Computed values

compound & case & theory & remark & result \\
\hline
α-cristobalite SiO$_2$(101) surface with 4.9 single silanol groups/nm² & reaction O-InMe2* + O → O-InMe(CH2)* + OH (hydrogen abstraction by a radical; following O-H* + InMe3 → O-InMe2* + CH4; the grafted In is bonded to one O and one OH of the surface), periodic cell with a 1.63 nm² cross section & rev-vdW-DF2//r²SCAN+rVV10 & not checked against measurements & E$_a$ (from the adsorbed state) 0.14 eV; E(TS) − E(separated reactants) -0.41 eV; back-reaction barrier from the surface-bound products 0.06 eV; overall energy barrier including desorption (largest rise from any state to a subsequent one) 0.48 eV \\
bare Si(001)-2×1 surface & reaction BH3(g) → BH2* + H* (dissociative adsorption) at neighbouring atoms of two dimers in one row (bare Ge and bare Ge), 2.36 nm² slab cell & HSE06-D3(BJ)//r²SCAN+rVV10 & r2SCAN+rVV10 missed its lab check on barriers; a higher saddle may lie on the way & activation barrier from the adsorbed state 1.06 eV; apparent barrier referenced to separated reactants -0.78 eV; ΔE‡_rev 0.29 eV \\
β-Si$_3$N$_4$(10$\bar{1}$0) with surface group densities of 4.5 nm⁻² for NH$_2$ and 4.5 nm⁻² for NH & etch step (*N)3Si(NH2) + HF(g) → (*N)2SiF(NH2) + *NH (HF breaking the Si-N back bond, with a neighbouring group of the surface as the proton's relay), periodic slab with a lateral area of 1.32 nm² & HSE06-D3(BJ)//r²SCAN+rVV10 & r2SCAN+rVV10 missed its lab check on barriers & energy barrier from the adsorbed reactants to the transition state 2.09 eV; ΔE‡ measured from the separated reactants 1.24 eV; backward activation energy E$_a$,b 1.52 eV \\
Si(100)-(2×1) with a monolayer of hydrogen (one H on every dimerized Si) & reaction Si-H* + AlMe2(OiPr) → Si-Me* + AlHMe(OiPr) (ligand's swap with surface hydrogen), periodic cell with a 1.18 nm² cross section & HSE06-D3(BJ)//r²SCAN+rVV10 & not checked against measurements & E$_a$ (from the adsorbed state) 1.05 eV; E(TS) − E(separated reactants) 0.37 eV; back-reaction barrier from the surface-bound products 0.83 eV; overall energy barrier including desorption (largest rise from any state to a subsequent one) 1.05 eV \\
hydroxylated α-Al2O3(0001), with 15.3 bridging OH per nm² & reaction O-H* + O-AlMeCl* → (O)2AlCl* + CH4 (later ligand exchange; following O-H* + AlMe2Cl → O-AlMeCl* + CH4; the grafted Al is bonded to one O and two OH of the surface), 1.37 nm² cell & r²SCAN+rVV10 & this method missed its lab check on barriers & activation energy 0.55 eV; reverse barrier height with respect to the products in their adsorbed state 2.04 eV \\